Calculated properties

formula & space group & theory & remark & B$_{0}$ [GPa] \\
\hline
YPtGe$_{3}$ & I4mm & PET-OMat-S (machine-learned potential) & - & 94 \\
Hf$_{3}$TiP$_{4}$ & P3m1 & DFT (PBEsol) & - & 153 \\
La$_{2}$RuP & Amm2 & PET-OMAD-S (machine-learned potential) & doubtful: it relaxed to a cell whose proportions differ from the given one's by over 8% & 65 \\
AuPbSb & F$\bar{4}$3m & PET-OMat-S (machine-learned potential) & - & 56 \\
Na$_{2}$CdZn$_{3}$AlGaS$_{8}$ & P1 & DFT (PBEsol) & - & 58 \\
Zn$_{2}$HgSTe$_{2}$ & Imm2 & DFT (PBEsol) & - & 53 \\
WRhNi$_{4}$ & F$\bar{4}$3m & DFT (PBEsol) & - & 283 \\
Fr4Br3I & Cmmm & LC-ωPBE & - & 10 \\
WAl & P4/nmm & r2SCAN meta-GGA & - & 199 \\
CaAuP & P6$_{3}$/mmc & DFT (PBEsol) & - & 78 \\
Pt2CdCu & P4mm & PET-OMAD-S (machine-learned potential) & - & 168 \\
Li$_{6}$SbO$_{5}$I & F$\bar{4}$3m & vdW-DF2 & - & 51 \\
Mg$_{2}$As$_{2}$S$_{4}$BrCl & Cm & MACE-MPA-0 (machine-learned potential) & - & 24 \\
Mg2Se3S & Pm & PET-MAD-S 1.6 (machine-learned potential) & doubtful: the cell is unstable against strain in DFT & 54 \\
Sr$_{3}$CdIn$_{2}$ & P4/mmm & PET-OMat-S (machine-learned potential) & - & 27 \\
WTi3SSe7 & P3m1 & rVV10 & - & 42 \\